rutile TiO2 with 2 Al for Ti and 1 O vacancy in 16 formula units, lowest arrangement found, (110) film at +2% biaxial strain, space group Cm / DFT-LDA (remark: not checked against measurements; the rutile cell can't hold a distortion that may lower it; for one orientation of the dopants) / total-energy difference (strained minus stress-free cell) 37.2 meV per formula unit / average in-plane normal stress (positive in tension) 9.2 GPa
a-SiO2 (4.1 OH/nm²), Hf(NO3)4 adsorbed on a full inhibitor layer of acetic acid (bound by AcOH + OH* → C2H3O2* + H2O; 3.4 per nm²), less one molecule per cell,, simulation cell cross-section 1.45 nm² / HSE06-D3(BJ)//r2SCAN+rVV10 (remark: not checked against measurements; one patch of a glass that a learned potential made; the slab has a lower form) / energy of molecular adsorption, with negative values meaning bound -1.24 eV
splitting of SiF3–CH3 (a cluster mimicking low-k organosilica) at the Si–C bond by F⁻ in water, 1 further explicit water, etchant at 1 mol/L, associative path / LC-ωPBE-D3(BJ)/SMD//B3LYP-D4 (remark: this method missed its lab check; with so few waters the separated reactants lie too high, so the etchant seems too reactive) / Gibbs energy change ΔG for forming the prereaction complex from the separated reactants at 25 °C 31.8 kJ mol⁻¹ / Gibbs free energy of the first intermediate (adduct) relative to the separated reactants at 25 °C -40.3 kJ mol⁻¹ / G_rel of intermediate 2 (adduct, 25 °C, reference: reactants at infinite separation) -2.5 kJ mol⁻¹ / Gibbs energy of the third transition state relative to the separated reactants (Si-C breaks and H transfer, 25 °C) 89.2 kJ/mol / relative free energy of the product complex (PC) at 25 °C, with the sum of the isolated reactants set to zero -135.1 kJ mol⁻¹
amorphous Si3N4, one He atom, at one cell's bottleneck, in a ring of 4 Si and 4 N atoms, centred 1.39 Å from the nearest atom of the undisturbed glass, closest contact He to N 2.04 Å / rev-vdW-DF2 on r2SCAN+rVV10 geometries (remark: not checked against measurements; a learned potential made the glass) / permeation energy barrier ΔE_perm (top of the easiest pathway through the glass, with the free gas as zero) 2.25 eV / bottleneck energy of the easiest diffusion path through the glass, relative to the most stable site 2.11 eV